First-principles data

Task: estimate the Stillinger-Weber (force field) result for ordered Cd0.5Hg0.5S (space group No. 29).
Answer: volume 25 Å³ per atom